the homogeneous gas reaction in which WF6 and Si2H6 swap ligands to yield WHF5 and SiH3SiH2F was studied in ωB97X-D3(BJ), where its entropy of activation at 298 K with respect to the free reactants (singlet channel, 1 bar standard state) equals -147.7 J/(mol K) and its vibrational zero-point component of Δ‡H on the singlet PES referenced to the separated reactants equals 8.2 kJ mol⁻¹.
the gas-phase reaction Al(CH3)3 + cyclo[OSiH2OSiH2] → Al(OSiH2OSiH2CH3)(CH3)2 (second reactant: a molecular model of a siloxane ring of two Si; surface modeled: silica) was studied in ωB97X-D3(BJ), where its entropy of activation at 298 K with respect to the free reactants (singlet channel, 1 bar standard state) equals -175.7 J/(mol K) and its vibrational zero-point component of Δ‡H on the singlet PES referenced to the separated reactants equals 9.6 kJ mol⁻¹.
Within ωB97X-D3(BJ), the gas-phase reaction Mo(cyclo[CH2CHCHCHCHCHCH])(CO)2 + B(OH)(OSiH3)2 → MoH(cyclo[CH2CHCHCHCHCHCH])(OB(OSiH3)2)(CO)2 (second reactant: a molecular model of boron's hydroxyl; surface modeled: silica) is found to have an entropy of activation at 298 K with respect to the free reactants (singlet channel, 1 bar standard state) of -195.1 J/(mol K) and a vibrational zero-point component of Δ‡H on the singlet PES referenced to the separated reactants of -9.1 kJ mol⁻¹.
Within ωB97X-D3(BJ), the gas-phase abstraction MoH2Cp2 + O → MoHCp2 + OH is found to have a ΔS‡ for the triplet channel referenced to the isolated reactants (T = 298 K, p = 1 bar) of -103.8 J/(mol K) and a ΔZPVE from separated reactants to the transition state on the triplet PES of -2.8 kJ mol⁻¹.
Within ωB97X-D3(BJ), the addition reaction MoO2F2 + CH3OH → MoO(CH3O)(OH)F2 in the gas phase is found to have an entropy of activation at 298 K with respect to the free reactants (singlet channel, 1 bar standard state) of -163.9 J/(mol K) and a vibrational zero-point component of Δ‡H on the singlet PES referenced to the separated reactants of -5.4 kJ mol⁻¹.
the gas-phase silylation MoH2Cp2 + Si2H6 → MoH(SiH3)Cp2 + SiH4 was studied in ωB97X-D3(BJ), where its entropy of activation at 298 K with respect to the free reactants (singlet channel, 1 bar standard state) equals -157.0 J/(mol K) and its vibrational zero-point component of Δ‡H on the singlet PES referenced to the separated reactants equals -0.1 kJ mol⁻¹.
the gas-phase silylation reaction AlH(CH3)2 + SiHCl3 → Al(SiCl3)(CH3)2 + H2 was studied in ωB97X-D3(BJ), where its entropy of activation at 298 K with respect to the free reactants (singlet channel, 1 bar standard state) equals -167.2 J/(mol K) and its vibrational zero-point component of Δ‡H on the singlet PES referenced to the separated reactants equals 1.6 kJ mol⁻¹.
the homogeneous gas reaction in which PtCl2(CO)2 and AlI3 swap ligands to yield PtClI(CO)2 and AlClI2 was studied in ωB97X-D3(BJ), where its entropy of activation at 298 K with respect to the free reactants (singlet channel, 1 bar standard state) equals -187.5 J/(mol K) and its vibrational zero-point component of Δ‡H on the singlet PES referenced to the separated reactants equals 1.5 kJ mol⁻¹.